{"formula": "cubic ThS2", "sg": "Fm-3m", "case": "(110) slab, film thickness 11.7 Å", "xc": "HSE12s", "ionization energy [eV]": 5.22}
{"formula": "orthorhombic CoZnAg4Ba4O4Se4", "sg": "Cmmm", "xc": "DFT (r2SCAN)", "volume [Å³/atom]": 20.0}